Relaxed structures from a DFT study of Cd on Zn's site at the threading edge (a-type) dislocation in ZnO (P63mc)

They can include metastable forms and reference structures, such as a clean host or a free molecule. Learned potentials proposed many of the starting structures, and made any amorphous part.

The defect in the dipole's cell (CdO340Zn339), relaxed in r2SCAN:
680
Lattice="27.3351 0 0 1.646 28.0585 -0.0001 0 0 10.4225" pbc="T T T"
Zn 5.875 9.163 0
Zn 22.537 17.311 0.042
Zn 1.294 17.715 0
Zn 23.852 20.384 0.045
Zn 18.071 22.703 0.001
Zn 20.779 20.2 0.053
Zn 18.049 19.672 0.15
O 27.468 8.884 1.948
O 5.899 9.213 1.942
O 2.965 9.275 1.93
O 1.345 12.007 1.941
O 7.519 11.96 1.945
O 4.45 12.119 1.949
O 15.052 14.246 1.949
O 21.13 14.247 1.946
O 24.128 14.515 1.947
O 16.594 17.028 1.944
O 19.567 17.047 1.931
O 13.641 17.339 1.945
O 25.542 17.577 1.948
O 15.319 20.176 1.942
O 16.426 0.176 1.985
O 19.81 0.205 1.984
O 13.048 0.25 1.983
O 23.251 0.343 1.982
O 9.628 0.43 1.983
O 26.707 0.525 1.983
O 6.2 0.625 1.987
O 2.803 0.659 1.988
O 14.75 2.92 1.979
O 18.117 2.893 1.978
O 21.503 2.947 1.977
O 11.368 3.03 1.979
O 24.935 3.088 1.978
O 7.942 3.231 1.984
O 1.058 3.297 1.984
O 4.499 3.453 1.999
O 16.454 5.636 1.972
O 19.785 5.641 1.971
O 13.123 5.707 1.972
O 23.14 5.724 1.969
O 9.76 5.854 1.973
O 26.542 5.896 1.969
O 6.325 6.132 1.986
O 2.676 6.211 1.987
O 18.109 8.437 1.963
O 14.928 8.488 1.963
O 21.294 8.492 1.961
O 11.792 8.63 1.961
O 24.433 8.648 1.957
O 8.747 8.84 1.954
O 16.551 11.302 1.958
O 19.651 11.299 1.958
O 13.48 11.444 1.956
O 22.721 11.453 1.955
O 10.468 11.674 1.953
O 25.732 11.698 1.951
O 18.094 14.132 1.952
O 12.059 14.51 1.95
O 9.069 14.752 1.951
O 27.119 14.783 1.954
O 2.872 14.925 1.956
O 6.005 14.913 1.956
O 22.53 17.333 2.007
O 10.636 17.562 1.954
O 1.292 17.721 1.963
O 7.567 17.71 1.959
O 4.433 17.765 1.962
O 18.058 19.992 1.982
O 20.811 20.193 2.01
O 12.322 20.362 1.952
O 23.846 20.371 2.008
O 6.036 20.55 1.964
O 9.214 20.483 1.959
O 26.972 20.484 1.959
O 2.83 20.55 1.965
O 18.074 22.742 2.002
O 14.584 22.91 1.978
O 21.59 22.914 1.977
O 11.151 23.124 1.971
O 25.041 23.11 1.972
O 7.786 23.246 1.972
O 28.423 23.234 1.974
O 4.441 23.283 1.973
O 16.385 25.528 1.989
O 19.762 25.513 1.992
O 12.96 25.7 1.982
O 23.21 25.662 1.986
O 26.666 25.843 1.981
O 9.532 25.895 1.98
O 2.75 25.968 1.981
O 6.139 25.987 1.981
Zn 16.294 21.847 2.546
Zn 13.034 2.133 2.597
Zn 16.427 2.056 2.599
Zn 19.821 2.087 2.598
Zn 23.25 2.225 2.597
Zn 9.611 2.317 2.596
Zn 26.708 2.411 2.597
Zn 6.175 2.521 2.599
Zn 2.81 2.554 2.599
Zn 14.772 4.792 2.598
Zn 18.12 4.765 2.598
Zn 21.48 4.822 2.596
Zn 11.41 4.904 2.596
Zn 24.876 4.962 2.594
Zn 7.993 5.106 2.598
Zn 0.996 5.172 2.599
Zn 4.493 5.359 2.602
Zn 16.504 7.5 2.601
Zn 19.717 7.506 2.6
Zn 13.317 7.565 2.6
Zn 22.912 7.58 2.597
Zn 10.194 7.683 2.597
Zn 26.038 7.712 2.594
Zn 1.707 7.91 2.592
Zn 7.172 7.861 2.597
Zn 14.969 10.342 2.601
Zn 18.1 10.291 2.601
Zn 21.237 10.346 2.599
Zn 11.892 10.484 2.596
Zn 24.315 10.5 2.594
Zn 8.883 10.693 2.588
Zn 27.325 10.732 2.585
Zn 5.939 11.047 2.605
Zn 2.926 11.099 2.601
Zn 16.534 13.146 2.598
Zn 19.651 13.142 2.597
Zn 13.463 13.294 2.591
Zn 22.723 13.303 2.591
Zn 10.472 13.531 2.587
Zn 25.723 13.552 2.587
Zn 1.374 13.846 2.599
Zn 7.484 13.803 2.597
Zn 4.436 13.954 2.606
Zn 18.088 15.96 2.6
Zn 15.004 16.086 2.586
Zn 21.139 16.083 2.585
Zn 12.052 16.366 2.587
Zn 24.14 16.367 2.587
Zn 9.05 16.602 2.595
Zn 27.131 16.633 2.601
Zn 2.877 16.773 2.604
Zn 5.984 16.761 2.603
Zn 16.606 18.852 2.592
Zn 19.508 18.861 2.602
Zn 13.749 19.194 2.583
Zn 22.398 19.205 2.598
Zn 10.73 19.419 2.59
Zn 25.453 19.428 2.598
Zn 1.25 19.58 2.596
Zn 4.434 19.623 2.598
Zn 7.609 19.567 2.595
Zn 19.864 21.89 2.551
Zn 12.823 22.178 2.566
Zn 23.352 22.202 2.575
Zn 9.444 22.337 2.583
Zn 26.756 22.341 2.585
Zn 2.775 22.416 2.592
Zn 6.106 22.414 2.591
Zn 18.067 24.628 2.595
Zn 14.633 24.78 2.588
Zn 21.519 24.78 2.594
Zn 11.201 24.996 2.59
Zn 24.981 24.981 2.592
Zn 7.815 25.118 2.595
Zn 28.404 25.109 2.595
Zn 4.449 25.155 2.597
Zn 16.366 27.416 2.597
Zn 19.768 27.4 2.599
Zn 23.207 27.545 2.598
Zn 12.943 27.585 2.595
Zn 26.666 27.725 2.597
Zn 9.517 27.78 2.596
Zn 2.763 27.852 2.598
Zn 6.14 27.868 2.6
Zn 4.412 8.374 2.776
O 1.687 7.908 4.545
O 2.945 11.051 4.547
O 14.988 16.062 4.544
O 21.146 16.058 4.539
O 16.587 18.805 4.533
O 19.523 18.819 4.544
O 13.034 2.15 4.586
O 16.427 2.072 4.587
O 19.821 2.106 4.586
O 9.611 2.335 4.588
O 23.25 2.25 4.584
O 26.709 2.433 4.587
O 6.179 2.523 4.594
O 2.807 2.556 4.593
O 14.773 4.805 4.579
O 18.119 4.779 4.578
O 21.477 4.838 4.577
O 11.413 4.918 4.58
O 24.874 4.98 4.577
O 7.992 5.12 4.586
O 1.002 5.19 4.586
O 4.501 5.319 4.603
O 16.503 7.504 4.568
O 19.714 7.511 4.567
O 13.319 7.567 4.566
O 22.906 7.584 4.562
O 10.196 7.683 4.561
O 26.03 7.713 4.555
O 7.177 7.858 4.555
O 4.396 8.053 4.611
O 14.965 10.338 4.564
O 18.098 10.289 4.564
O 21.239 10.341 4.562
O 11.884 10.474 4.561
O 24.321 10.492 4.558
O 8.873 10.688 4.556
O 27.332 10.732 4.551
O 5.914 10.989 4.554
O 16.528 13.137 4.559
O 19.654 13.132 4.557
O 13.447 13.278 4.555
O 22.736 13.289 4.555
O 10.457 13.519 4.557
O 25.738 13.541 4.555
O 1.39 13.825 4.557
O 7.464 13.778 4.558
O 4.434 13.93 4.559
O 18.088 15.943 4.555
O 12.045 16.354 4.556
O 24.148 16.352 4.55
O 9.039 16.587 4.562
O 27.14 16.619 4.568
O 5.978 16.747 4.565
O 2.879 16.761 4.566
O 13.757 19.186 4.552
O 22.385 19.196 4.591
O 10.73 19.405 4.563
O 25.451 19.414 4.569
O 1.251 19.573 4.569
O 4.433 19.618 4.571
O 7.607 19.558 4.568
O 16.251 21.884 4.593
O 19.908 21.934 4.582
O 12.805 22.181 4.576
O 23.368 22.212 4.578
O 9.437 22.34 4.576
O 26.761 22.346 4.579
O 2.775 22.421 4.579
O 6.104 22.418 4.578
O 18.068 24.614 4.607
O 14.629 24.8 4.59
O 21.524 24.806 4.594
O 11.199 25.012 4.583
O 24.982 25.005 4.584
O 7.813 25.132 4.583
O 28.403 25.126 4.584
O 4.448 25.169 4.584
O 16.367 27.427 4.593
O 19.767 27.413 4.595
O 12.942 27.605 4.589
O 23.208 27.571 4.589
O 9.517 27.795 4.588
O 26.666 27.75 4.587
O 2.761 27.868 4.588
O 6.138 27.881 4.589
Zn 2.734 6.266 5.144
Zn 22.537 17.309 5.137
Zn 16.424 0.191 5.207
Zn 19.808 0.223 5.204
Zn 13.047 0.265 5.202
Zn 9.627 0.449 5.2
Zn 23.251 0.37 5.202
Zn 6.201 0.635 5.202
Zn 26.71 0.551 5.202
Zn 2.802 0.671 5.202
Zn 14.748 2.933 5.202
Zn 18.116 2.908 5.202
Zn 11.366 3.045 5.197
Zn 21.503 2.966 5.198
Zn 24.938 3.112 5.195
Zn 7.939 3.248 5.195
Zn 1.064 3.323 5.194
Zn 4.499 3.436 5.198
Zn 16.452 5.641 5.197
Zn 19.786 5.647 5.195
Zn 13.117 5.71 5.191
Zn 23.147 5.73 5.186
Zn 9.745 5.857 5.177
Zn 26.564 5.904 5.168
Zn 6.288 6.154 5.156
Zn 18.107 8.431 5.201
Zn 14.927 8.48 5.201
Zn 21.293 8.484 5.198
Zn 11.793 8.618 5.197
Zn 24.429 8.635 5.194
Zn 8.754 8.832 5.194
Zn 27.453 8.88 5.19
Zn 2.966 9.236 5.201
Zn 5.875 9.163 5.211
Zn 16.547 11.289 5.206
Zn 19.653 11.284 5.204
Zn 13.471 11.429 5.2
Zn 22.729 11.437 5.199
Zn 10.461 11.663 5.194
Zn 25.736 11.686 5.192
Zn 7.504 11.936 5.196
Zn 1.356 11.987 5.195
Zn 4.449 12.102 5.206
Zn 18.093 14.105 5.207
Zn 15.033 14.223 5.2
Zn 21.144 14.223 5.203
Zn 12.045 14.499 5.191
Zn 24.142 14.501 5.197
Zn 9.054 14.736 5.197
Zn 27.131 14.767 5.199
Zn 2.877 14.916 5.206
Zn 6 14.904 5.206
Zn 16.568 16.975 5.196
Zn 19.592 16.993 5.223
Zn 13.63 17.336 5.189
Zn 10.628 17.552 5.2
Zn 25.543 17.564 5.216
Zn 1.296 17.719 5.207
Zn 7.563 17.705 5.207
Zn 4.433 17.763 5.209
Zn 15.329 20.17 5.196
Zn 20.788 20.202 5.15
Zn 12.326 20.359 5.199
Zn 23.847 20.38 5.165
Zn 9.218 20.484 5.204
Zn 26.97 20.488 5.209
Zn 2.829 20.557 5.208
Zn 6.038 20.555 5.207
Zn 18.075 22.706 5.209
Zn 14.58 22.924 5.207
Zn 21.59 22.933 5.217
Zn 11.155 23.137 5.2
Zn 25.038 23.133 5.208
Zn 4.441 23.297 5.205
Zn 7.789 23.259 5.203
Zn 28.421 23.252 5.204
Zn 16.386 25.531 5.205
Zn 19.756 25.519 5.207
Zn 12.96 25.716 5.202
Zn 23.211 25.687 5.204
Zn 9.533 25.911 5.202
Zn 26.666 25.869 5.204
Zn 2.75 25.987 5.204
Zn 6.14 26.002 5.204
Zn 18.051 19.67 5.39
O 2.965 9.275 7.142
O 16.584 17.016 7.145
O 22.546 17.141 7.085
O 20.689 20.262 7.096
O 23.953 20.47 7.114
O 16.425 0.178 7.196
O 19.809 0.208 7.195
O 13.047 0.252 7.194
O 23.253 0.347 7.193
O 9.629 0.43 7.194
O 26.712 0.53 7.193
O 6.201 0.626 7.198
O 2.805 0.661 7.199
O 14.749 2.92 7.19
O 18.116 2.893 7.189
O 21.503 2.947 7.188
O 11.367 3.03 7.19
O 24.936 3.089 7.189
O 7.942 3.231 7.195
O 1.06 3.299 7.195
O 4.5 3.453 7.21
O 16.453 5.635 7.183
O 19.785 5.639 7.182
O 13.122 5.707 7.183
O 23.14 5.722 7.181
O 9.76 5.854 7.184
O 26.543 5.894 7.18
O 6.325 6.132 7.197
O 2.677 6.211 7.198
O 18.107 8.432 7.174
O 14.928 8.487 7.174
O 21.293 8.487 7.172
O 11.792 8.628 7.172
O 24.434 8.642 7.168
O 8.747 8.84 7.165
O 27.471 8.879 7.158
O 5.9 9.213 7.153
O 16.551 11.301 7.169
O 19.647 11.287 7.167
O 13.479 11.441 7.167
O 22.722 11.44 7.165
O 10.467 11.673 7.164
O 25.739 11.683 7.161
O 1.346 12.008 7.154
O 7.519 11.96 7.156
O 4.451 12.119 7.16
O 18.092 14.133 7.163
O 15.048 14.24 7.159
O 21.119 14.215 7.161
O 12.057 14.507 7.161
O 24.147 14.474 7.163
O 9.068 14.751 7.162
O 27.121 14.784 7.164
O 2.875 14.925 7.167
O 6.006 14.913 7.167
O 19.57 17.07 7.174
O 13.635 17.334 7.157
O 10.632 17.561 7.165
O 25.531 17.585 7.184
O 1.294 17.721 7.172
O 7.566 17.71 7.17
O 4.434 17.765 7.173
O 17.968 20.003 7.218
O 15.277 20.174 7.15
O 12.305 20.364 7.161
O 9.209 20.485 7.169
O 27.005 20.495 7.173
O 2.841 20.553 7.175
O 6.038 20.551 7.174
O 18.081 22.752 7.212
O 14.59 22.907 7.194
O 21.609 22.931 7.205
O 11.153 23.124 7.184
O 7.787 23.248 7.184
O 25.066 23.15 7.188
O 28.433 23.243 7.184
O 4.445 23.285 7.185
O 16.384 25.532 7.2
O 19.762 25.517 7.203
O 12.962 25.699 7.194
O 23.216 25.675 7.194
O 9.534 25.896 7.191
O 26.676 25.858 7.19
O 2.754 25.972 7.192
O 6.141 25.988 7.192
Zn 16.313 21.817 7.749
Zn 13.033 2.134 7.808
Zn 16.426 2.057 7.81
Zn 19.82 2.09 7.809
Zn 23.251 2.229 7.809
Zn 9.611 2.317 7.808
Zn 26.71 2.415 7.809
Zn 6.176 2.521 7.81
Zn 2.811 2.555 7.811
Zn 14.771 4.792 7.809
Zn 18.119 4.765 7.809
Zn 21.48 4.822 7.807
Zn 11.41 4.904 7.807
Zn 24.877 4.962 7.805
Zn 7.993 5.106 7.809
Zn 0.997 5.172 7.81
Zn 4.494 5.359 7.814
Zn 16.502 7.498 7.813
Zn 19.716 7.503 7.811
Zn 13.316 7.565 7.812
Zn 22.912 7.577 7.809
Zn 10.194 7.683 7.809
Zn 26.039 7.71 7.805
Zn 1.709 7.908 7.804
Zn 7.172 7.861 7.808
Zn 14.968 10.342 7.812
Zn 18.095 10.285 7.813
Zn 21.235 10.34 7.811
Zn 11.891 10.482 7.808
Zn 24.317 10.494 7.806
Zn 8.883 10.692 7.799
Zn 27.332 10.725 7.797
Zn 5.939 11.046 7.816
Zn 2.928 11.099 7.812
Zn 16.532 13.146 7.809
Zn 19.637 13.126 7.811
Zn 13.459 13.29 7.803
Zn 22.723 13.289 7.802
Zn 10.47 13.529 7.798
Zn 25.743 13.532 7.801
Zn 1.377 13.847 7.81
Zn 7.483 13.802 7.808
Zn 4.437 13.954 7.817
Zn 18.083 15.963 7.807
Zn 21.123 16.047 7.808
Zn 14.996 16.077 7.797
Zn 24.156 16.322 7.805
Zn 12.046 16.362 7.798
Zn 9.048 16.601 7.806
Zn 27.134 16.635 7.808
Zn 2.878 16.772 7.815
Zn 5.984 16.76 7.814
Zn 16.541 18.829 7.802
Zn 19.457 18.91 7.802
Zn 13.719 19.189 7.799
Cd 22.399 19.153 7.811
Zn 10.719 19.418 7.802
Zn 25.475 19.457 7.801
Zn 1.269 19.578 7.811
Zn 4.439 19.623 7.811
Zn 7.607 19.567 7.807
Zn 19.868 21.93 7.769
Zn 12.828 22.175 7.774
Zn 23.386 22.232 7.782
Zn 9.445 22.337 7.793
Zn 2.779 22.418 7.803
Zn 6.108 22.415 7.802
Zn 26.766 22.351 7.793
Zn 18.064 24.635 7.807
Zn 14.635 24.776 7.799
Zn 21.525 24.8 7.805
Zn 11.202 24.996 7.801
Zn 24.989 25.011 7.808
Zn 7.816 25.119 7.806
Zn 28.408 25.115 7.806
Zn 4.451 25.157 7.808
Zn 16.365 27.418 7.808
Zn 19.767 27.404 7.81
Zn 12.943 27.584 7.806
Zn 23.208 27.556 7.809
Zn 26.671 27.736 7.809
Zn 9.518 27.781 7.807
Zn 2.765 27.855 7.809
Zn 6.141 27.869 7.811
Zn 4.413 8.374 7.987
O 16.584 18.795 9.745
O 19.548 18.843 9.741
O 13.035 2.149 9.798
O 16.427 2.071 9.798
O 19.82 2.107 9.797
O 9.611 2.334 9.799
O 23.25 2.251 9.796
O 26.709 2.433 9.799
O 6.179 2.523 9.805
O 2.807 2.557 9.805
O 14.774 4.805 9.79
O 18.119 4.779 9.789
O 21.477 4.839 9.788
O 11.413 4.918 9.791
O 24.874 4.981 9.788
O 7.992 5.12 9.798
O 1.002 5.19 9.798
O 4.501 5.319 9.815
O 16.503 7.505 9.78
O 19.714 7.512 9.778
O 13.319 7.567 9.778
O 22.906 7.585 9.774
O 10.196 7.683 9.772
O 26.03 7.714 9.767
O 1.686 7.909 9.757
O 7.176 7.858 9.766
O 4.395 8.054 9.822
O 14.965 10.338 9.775
O 18.099 10.29 9.776
O 21.239 10.343 9.774
O 11.884 10.474 9.773
O 24.321 10.493 9.771
O 8.873 10.688 9.767
O 27.331 10.733 9.763
O 5.914 10.989 9.766
O 2.944 11.052 9.758
O 16.529 13.138 9.77
O 19.653 13.135 9.772
O 13.447 13.278 9.767
O 22.735 13.29 9.767
O 10.457 13.519 9.768
O 25.738 13.544 9.771
O 1.389 13.827 9.768
O 7.464 13.778 9.769
O 4.434 13.93 9.771
O 18.089 15.944 9.76
O 14.99 16.061 9.757
O 21.17 16.076 9.769
O 12.046 16.354 9.767
O 24.123 16.369 9.777
O 9.04 16.587 9.773
O 27.137 16.621 9.774
O 5.978 16.747 9.777
O 2.877 16.761 9.778
O 13.758 19.186 9.768
O 10.731 19.405 9.776
O 25.431 19.436 9.778
O 1.249 19.571 9.785
O 4.432 19.617 9.784
O 7.607 19.558 9.781
O 16.256 21.876 9.801
O 19.915 21.913 9.818
O 12.805 22.18 9.786
O 23.38 22.19 9.795
O 9.437 22.339 9.787
O 26.766 22.349 9.789
O 2.776 22.42 9.79
O 6.104 22.418 9.789
O 18.07 24.609 9.819
O 14.63 24.799 9.802
O 21.526 24.807 9.805
O 11.199 25.012 9.795
O 24.982 25.008 9.801
O 7.814 25.131 9.795
O 28.404 25.127 9.796
O 4.448 25.169 9.796
O 16.367 27.425 9.805
O 19.768 27.412 9.806
O 12.942 27.604 9.8
O 23.208 27.572 9.801
O 9.517 27.795 9.799
O 26.667 27.751 9.799
O 2.761 27.868 9.8
O 6.139 27.882 9.801
O 22.383 19.199 9.981
Zn 16.424 0.191 10.418
Zn 19.807 0.224 10.416
Zn 13.048 0.264 10.414
Zn 9.627 0.448 10.412
Zn 23.251 0.371 10.414
Zn 6.201 0.635 10.413
Zn 26.71 0.552 10.414
Zn 2.803 0.671 10.414
Zn 14.749 2.933 10.413
Zn 18.116 2.908 10.414
Zn 11.366 3.045 10.409
Zn 21.503 2.966 10.41
Zn 24.938 3.112 10.407
Zn 7.939 3.248 10.406
Zn 1.064 3.324 10.405
Zn 4.499 3.436 10.409
Zn 16.452 5.641 10.408
Zn 19.786 5.648 10.406
Zn 13.117 5.71 10.403
Zn 23.147 5.73 10.397
Zn 9.745 5.857 10.388
Zn 26.564 5.905 10.38
Zn 6.288 6.154 10.368
Zn 2.734 6.266 10.357
Zn 18.107 8.431 10.413
Zn 14.927 8.481 10.412
Zn 21.292 8.485 10.41
Zn 11.793 8.617 10.409
Zn 24.429 8.636 10.406
Zn 8.754 8.832 10.406
Zn 27.453 8.881 10.402
Zn 2.966 9.237 10.412
Zn 16.547 11.29 10.417
Zn 19.653 11.286 10.418
Zn 13.471 11.429 10.413
Zn 22.728 11.439 10.411
Zn 10.461 11.663 10.406
Zn 25.735 11.688 10.406
Zn 7.503 11.936 10.407
Zn 1.356 11.989 10.406
Zn 4.449 12.101 10.418
Zn 18.092 14.108 10.421
Zn 15.033 14.222 10.412
Zn 21.143 14.227 10.41
Zn 12.044 14.498 10.403
Zn 24.141 14.505 10.402
Zn 9.054 14.736 10.409
Zn 27.132 14.771 10.412
Zn 2.877 14.916 10.418
Zn 6 14.904 10.417
Zn 16.57 16.968 10.42
Zn 19.589 17.008 10.403
Zn 13.631 17.334 10.401
Zn 10.628 17.551 10.412
Zn 25.543 17.577 10.405
Zn 7.563 17.704 10.418
Zn 4.432 17.762 10.421
Zn 15.331 20.168 10.409
Zn 12.325 20.36 10.412
Zn 9.217 20.485 10.416
Zn 26.969 20.491 10.416
Zn 2.829 20.556 10.421
Zn 6.038 20.555 10.42
Zn 14.582 22.921 10.41
Zn 21.599 22.932 10.413
Zn 11.155 23.136 10.409
Zn 25.043 23.133 10.412
Zn 4.442 23.297 10.416
Zn 7.789 23.259 10.413
Zn 28.424 23.253 10.416
Zn 16.387 25.53 10.417
Zn 19.757 25.517 10.42
Zn 12.961 25.715 10.412
Zn 23.211 25.689 10.42
Zn 9.534 25.911 10.413
Zn 26.668 25.871 10.417
Zn 2.751 25.988 10.416
Zn 6.141 26.002 10.415
